r²SCAN+rVV10 run on FeCrTa2 (No. 225) finished: density of states within about 0.2 eV of the Fermi energy = 0.303 states/eV per atom, ⟨vF⟩ = 4.111 10⁵ m/s
HSEsol run on Cr2Ta3 (No. 139) finished: density of states within about 0.2 eV of the Fermi energy = 0.888 states/eV per atom
LDA run on titanium mononitride (TiN) (No. 187), lattice fixed to that of MoN finished: density of states within about 0.2 eV of the Fermi energy = 0.980 states/eV per atom, ⟨vF⟩ = 2.360 10⁵ m/s, DOS spin polarization near EF = 2.09 %, maximum local spin moment = 0.143 μB
BLYP run on Ga4AlPSb4 (R3m) finished: density of states within about 0.2 eV of the Fermi energy = 0.040 states/eV per atom
HSE06 run on PtCoGeSi (No. 26) finished: density of states within about 0.2 eV of the Fermi energy = 0.115 states/eV per atom
HSE03 run on GaIrCu2 (No. 123) finished: density of states within about 0.2 eV of the Fermi energy = 0.193 states/eV per atom, ⟨vF⟩ = 8.625 10⁵ m/s
HSE06 run on NiCo4Sc5 (No. 123), [100] axis strained uniaxially by +1.6% (remark: doubtful: the cells may be in different spin or electronic states, so their differences needn't come from the stated change) finished: density of states within about 0.2 eV of the Fermi energy = 0.360 states/eV per atom, DOS spin polarization near EF = 6.27 %, maximum local spin moment = 1.506 μB, energy relative to the unstrained structure = 3.186 meV/atom
LDA run on Hf2TiCN2 (No. 107), lattice fixed to that of TiNb2CN2 finished: density of states within about 0.2 eV of the Fermi energy = 0.294 states/eV per atom
OFR2 run on PdZn3N (Pm-3m) finished: density of states within about 0.2 eV of the Fermi energy = 0.377 states/eV per atom
AM05+U run on MoRbSeO6 (No. 149), [11-20] axis strained uniaxially by +1% finished: density of states within about 0.2 eV of the Fermi energy = 0.193 states/eV per atom
optB88-vdW run on Sn2Si3C3 (No. 6) finished: density of states within about 0.2 eV of the Fermi energy = 0.186 states/eV per atom
GGA-PBEsol run on AuTi3N (No. 221), ε_biax = +3% in the (001) plane finished: density of states within about 0.2 eV of the Fermi energy = 0.881 states/eV per atom, DOS spin polarization near EF = 18.74 %, maximum local spin moment = 0.201 μB, energy relative to the unstrained structure = 24.58 meV/atom, ⟨σ∥⟩ (tension positive) = 9.771 GPa
HSEsol run on RuNbTaN3 (No. 38) finished: density of states within about 0.2 eV of the Fermi energy = 0.267 states/eV per atom
rVV10 run on CdGa2Te4 (R-3m), on the lattice of MgGa2Te4 finished: density of states within about 0.2 eV of the Fermi energy = 0.263 states/eV per atom
HSE06 run on TiW2 (Fd-3m) finished: density of states within about 0.2 eV of the Fermi energy = 0.289 states/eV per atom
HSE12 run on Cu2VMoGe4 (No. 99) finished: density of states within about 0.2 eV of the Fermi energy = 0.234 states/eV per atom
HSE06 run on Mo3Ru4Al (Cmmm), on the lattice of Ta3Ru4Al finished: density of states within about 0.2 eV of the Fermi energy = 0.758 states/eV per atom
r²SCAN+SOC run on ordered Ga0.75Al0.25As0.25Sb0.75 (No. 156), uniaxial ε_[11-20] = -3%, ε⊥ = 0 finished: density of states within about 0.2 eV of the Fermi energy = 0.017 states/eV per atom, energy relative to the unstrained structure = 8.654 meV/atom, axial stress under uniaxial loading (tensile positive) = -3.461 GPa
LAK run on TaMoCo2 (Cmmm) finished: density of states within about 0.2 eV of the Fermi energy = 0.890 states/eV per atom, ⟨vF⟩ = 4.080 10⁵ m/s
HSE06 run on Ni5Sc (No. 216) finished: density of states within about 0.2 eV of the Fermi energy = 0.731 states/eV per atom
r²SCAN+D3(BJ) run on AlZnSc2 (No. 123) finished: density of states within about 0.2 eV of the Fermi energy = 0.555 states/eV per atom, ⟨vF⟩ = 3.866 10⁵ m/s
GAM run on ZrV4Mo (F-43m) finished: density of states within about 0.2 eV of the Fermi energy = 1.774 states/eV per atom, shear modulus (VRH average) = 32.01 GPa, E_VRH = 90.42 GPa, single-crystal elastic constant C11 = 197.7 GPa, single-crystal elastic constant C12 = 158.7 GPa, single-crystal elastic constant C44 = 44.63 GPa
SCAN+rVV10 run on VTiN (No. 123) finished: density of states within about 0.2 eV of the Fermi energy = 0.736 states/eV per atom, ⟨vF⟩ = 3.015 10⁵ m/s
PBEsol+SOC run on Cu7Ti (No. 225) finished: density of states within about 0.2 eV of the Fermi energy = 0.721 states/eV per atom, maximum local spin moment = 0.528 μB, maximum on-site orbital magnetic moment (absolute value) = 0.005 μB